formula & space group & method & result \\
\hline
PtHfSi2 & Cmcm & r2SCAN meta-GGA & number of 5d electrons per hafnium atom in filled states 3.2; normalized first moment of the occupied Hf 5d projected density of states about E_F -3.03 eV; number of 5d electrons per platinum atom in filled states 8.9; normalized first moment of the occupied Pt 5d projected density of states about E_F -5.33 eV; number of 3p electrons per silicon atom in filled states 2.9; normalized first moment of the occupied Si 3p projected density of states about E_F -5.15 eV \\
Ba2H3At & P-3m1 & r2SCAN meta-GGA & number of 5p electrons per barium atom in filled states 6.0; occupied Ba 5p band center relative to the valence band maximum -12.75 eV; number of 1s electrons per hydrogen atom in filled states 1.6; occupied H 1s band center relative to the valence band maximum -1.88 eV; number of 6p electrons per astatine atom in filled states 5.7; occupied At 6p band center relative to the valence band maximum -2.63 eV \\
Ca2AsO4Cl & Pbcm & r2SCAN meta-GGA & number of 3p electrons per chlorine atom in filled states 5.8; occupied Cl 3p band center relative to the valence band maximum -1.25 eV \\
ZrScY2O & P4/mmm & r2SCAN meta-GGA & number of 2p electrons per oxygen atom in filled states 4.9; normalized first moment of the occupied O 2p projected density of states about E_F -6.13 eV \\
V2Bi4O11 & Cm & r2SCAN meta-GGA & number of 6s electrons per bismuth atom in filled states 1.8; occupied Bi 6s band center relative to the valence band maximum -8.06 eV; number of 6p electrons per bismuth atom in filled states 1.3; occupied Bi 6p band center relative to the valence band maximum -3.42 eV; number of 3d electrons per vanadium atom in filled states 2.9; occupied V 3d band center relative to the valence band maximum -3.61 eV \\
Cu2TaTiSi4 & P4mm & r2SCAN meta-GGA & number of 3d electrons per titanium atom in filled states 3.2; normalized first moment of the occupied Ti 3d projected density of states about E_F -2.04 eV; number of 5d electrons per tantalum atom in filled states 4.4; normalized first moment of the occupied Ta 5d projected density of states about E_F -2.98 eV; number of 3d electrons per copper atom in filled states 9.7; normalized first moment of the occupied Cu 3d projected density of states about E_F -3.87 eV \\
CuYCaAs2 & P63mc & r2SCAN meta-GGA & number of 4d electrons per yttrium atom in filled states 2.0; number of 3d electrons per copper atom in filled states 9.8; normalized first moment of the occupied Cu 3d projected density of states about E_F -3.52 eV; number of 4s electrons per arsenic atom in filled states 1.6; normalized first moment of the occupied As 4s projected density of states about E_F -11.03 eV; number of 4p electrons per arsenic atom in filled states 4.4 \\
GaO3H3 & R-3 & r2SCAN meta-GGA & number of 1s electrons per hydrogen atom in filled states 0.3; occupied H 1s band center relative to the valence band maximum -5.06 eV \\
BiGa3In2 & C2/m & r2SCAN meta-GGA & number of 5s electrons per indium atom in filled states 1.3; normalized first moment of the occupied In 5s projected density of states about E_F -4.72 eV; number of 5p electrons per indium atom in filled states 1.6; number of 4s electrons per gallium atom in filled states 1.1; normalized first moment of the occupied Ga 4s projected density of states about E_F -6.25 eV; number of 4p electrons per gallium atom in filled states 2.0 \\
inverse Heusler RhFe2Ge & - & r2SCAN meta-GGA & number of 4p electrons per germanium atom in filled states 3.1; normalized first moment of the occupied Ge 4p projected density of states about E_F -4.70 eV \\
Nb2ZrHfGe2 & I4mm & r2SCAN meta-GGA & number of 5d electrons per hafnium atom in filled states 3.0; normalized first moment of the occupied Hf 5d projected density of states about E_F -2.01 eV; number of 4d electrons per zirconium atom in filled states 3.1; normalized first moment of the occupied Zr 4d projected density of states about E_F -1.90 eV; number of 4d electrons per niobium atom in filled states 4.3; normalized first moment of the occupied Nb 4d projected density of states about E_F -2.11 eV \\
YHfRh & Imma & r2SCAN meta-GGA & number of 4d electrons per yttrium atom in filled states 2.1; normalized first moment of the occupied Y 4d projected density of states about E_F -1.81 eV; number of 5d electrons per hafnium atom in filled states 3.0; normalized first moment of the occupied Hf 5d projected density of states about E_F -1.91 eV; number of 4d electrons per rhodium atom in filled states 8.3; normalized first moment of the occupied Rh 4d projected density of states about E_F -2.80 eV \\
Y8Ge3Te4Se & R-3m & r²SCAN+rVV10 & number of 4d electrons per yttrium atom in filled states 2.0; normalized first moment of the occupied Y 4d projected density of states about E_F -3.10 eV; number of 4s electrons per germanium atom in filled states 1.4; normalized first moment of the occupied Ge 4s projected density of states about E_F -8.40 eV; number of 4p electrons per germanium atom in filled states 3.3; normalized first moment of the occupied Ge 4p projected density of states about E_F -1.95 eV \\
Ga4Pt5Sr2 & Fmmm & r2SCAN meta-GGA & number of 5d electrons per platinum atom in filled states 9.1; normalized first moment of the occupied Pt 5d projected density of states about E_F -3.67 eV; number of 4s electrons per gallium atom in filled states 1.3; normalized first moment of the occupied Ga 4s projected density of states about E_F -7.01 eV; number of 4p electrons per gallium atom in filled states 2.3; normalized first moment of the occupied Ga 4p projected density of states about E_F -3.66 eV \\
CaFe2AsN & Cmcm & r2SCAN meta-GGA & number of 2p electrons per nitrogen atom in filled states 4.5; normalized first moment of the occupied N 2p projected density of states about E_F -3.99 eV \\
SnPaBr6 & C2/m & r²SCAN+rVV10 & number of 4p electrons per bromine atom in filled states 5.2; occupied Br 4p band center relative to the valence band maximum -3.41 eV \\
Sn2Al2KRb & P4mm & r2SCAN meta-GGA & number of 4p electrons per rubidium atom in filled states 6.0; normalized first moment of the occupied Rb 4p projected density of states about E_F -12.54 eV; number of 3p electrons per potassium atom in filled states 6.0; normalized first moment of the occupied K 3p projected density of states about E_F -15.40 eV; number of 3p electrons per aluminum atom in filled states 1.9; normalized first moment of the occupied Al 3p projected density of states about E_F -3.69 eV \\
C5H8AgBrN2 & C2/c & r²SCAN+rVV10 & number of 1s electrons per hydrogen atom in filled states 0.7; occupied H 1s band center relative to the valence band maximum -6.05 eV; number of 4p electrons per bromine atom in filled states 5.6; occupied Br 4p band center relative to the valence band maximum -1.90 eV \\
InAuAg3 & Pnma & r2SCAN meta-GGA & number of 5p electrons per indium atom in filled states 2.5; normalized first moment of the occupied In 5p projected density of states about E_F -3.66 eV \\
Mn4Te3Se & P-6m2 & r2SCAN meta-GGA & number of 4p electrons per selenium atom in filled states 5.0; occupied Se 4p band center relative to the valence band maximum -3.62 eV \\
InSn3 & Immm & r2SCAN meta-GGA & number of 5p electrons per tin atom in filled states 2.4; normalized first moment of the occupied Sn 5p projected density of states about E_F -3.09 eV \\
Zn2AuZr2 & P4/mbm & r2SCAN meta-GGA & number of 4d electrons per zirconium atom in filled states 3.4; normalized first moment of the occupied Zr 4d projected density of states about E_F -1.64 eV; number of 5d electrons per gold atom in filled states 9.6; normalized first moment of the occupied Au 5d projected density of states about E_F -4.85 eV; number of 3d electrons per zinc atom in filled states 9.9; normalized first moment of the occupied Zn 3d projected density of states about E_F -7.30 eV \\
Rb4BiPa3O12 & Im-3m & r2SCAN meta-GGA & number of 6d electrons per protactinium atom in filled states 1.7; occupied Pa 6d band center relative to the valence band maximum -2.52 eV; number of 5f electrons per protactinium atom in filled states 1.5; occupied Pa 5f band center relative to the valence band maximum -1.42 eV; number of 2p electrons per oxygen atom in filled states 4.8; occupied O 2p band center relative to the valence band maximum -1.47 eV \\
Sc4NiIr3 & I4/mmm & r2SCAN meta-GGA & number of 3d electrons per scandium atom in filled states 1.9; normalized first moment of the occupied Sc 3d projected density of states about E_F -2.84 eV; number of 3d electrons per nickel atom in filled states 8.9; normalized first moment of the occupied Ni 3d projected density of states about E_F -1.98 eV; number of 5d electrons per iridium atom in filled states 8.1; normalized first moment of the occupied Ir 5d projected density of states about E_F -3.13 eV \\
BiSrKCl6 & P-31c & r²SCAN+rVV10 & number of 3p electrons per potassium atom in filled states 6.0; occupied K 3p band center relative to the valence band maximum -11.30 eV; number of 6s electrons per bismuth atom in filled states 2.0; occupied Bi 6s band center relative to the valence band maximum -8.51 eV; number of 6p electrons per bismuth atom in filled states 1.8; number of 3p electrons per chlorine atom in filled states 5.6 \\
Ga4InAu3Sr2 & P-4m2 & r2SCAN meta-GGA & number of 4s electrons per gallium atom in filled states 1.3; normalized first moment of the occupied Ga 4s projected density of states about E_F -6.30 eV; number of 4p electrons per gallium atom in filled states 2.5; normalized first moment of the occupied Ga 4p projected density of states about E_F -2.89 eV \\
C12H30CdI10N6O6 & P-1 & r²SCAN+rVV10 & number of 2p electrons per nitrogen atom in filled states 4.1; occupied N 2p band center relative to the valence band maximum -6.39 eV; number of 1s electrons per hydrogen atom in filled states 0.6; occupied H 1s band center relative to the valence band maximum -6.45 eV; number of 4d electrons per cadmium atom in filled states 10; occupied Cd 4d band center relative to the valence band maximum -7.19 eV \\
TmOsB4 & Pbam & r2SCAN meta-GGA & number of 5d electrons per thulium atom in filled states 2.1; normalized first moment of the occupied Tm 5d projected density of states about E_F -4.73 eV; number of 5d electrons per osmium atom in filled states 6.7; normalized first moment of the occupied Os 5d projected density of states about E_F -3.83 eV; number of 2p electrons per boron atom in filled states 2.5; normalized first moment of the occupied B 2p projected density of states about E_F -5.35 eV \\
SnNi2Ca2 & Immm & r2SCAN meta-GGA & number of 3d electrons per nickel atom in filled states 9.0; normalized first moment of the occupied Ni 3d projected density of states about E_F -1.45 eV; number of 5s electrons per tin atom in filled states 1.6; normalized first moment of the occupied Sn 5s projected density of states about E_F -7.69 eV; number of 5p electrons per tin atom in filled states 3.7; normalized first moment of the occupied Sn 5p projected density of states about E_F -2.59 eV \\
quadruple perovskite V4Cu3AgO12 & - & r2SCAN meta-GGA & number of 4d electrons per silver atom in filled states 9.9; normalized first moment of the occupied Ag 4d projected density of states about E_F -2.21 eV; number of 3d electrons per copper atom in filled states 9.3; normalized first moment of the occupied Cu 3d projected density of states about E_F -2.31 eV; number of 3d electrons per vanadium atom in filled states 3.0; normalized first moment of the occupied V 3d projected density of states about E_F -4.22 eV \\
Ca4AuSn3 & Pmm2 & r2SCAN meta-GGA & number of 5d electrons per gold atom in filled states 9.8; normalized first moment of the occupied Au 5d projected density of states about E_F -4.51 eV; number of 5s electrons per tin atom in filled states 1.6; normalized first moment of the occupied Sn 5s projected density of states about E_F -7.30 eV; number of 5p electrons per tin atom in filled states 3.7; normalized first moment of the occupied Sn 5p projected density of states about E_F -2.07 eV \\
CsSbSiS4 & P21/m & r²SCAN+rVV10 & number of 3p electrons per sulfur atom in filled states 4.7; occupied S 3p band center relative to the valence band maximum -2.29 eV \\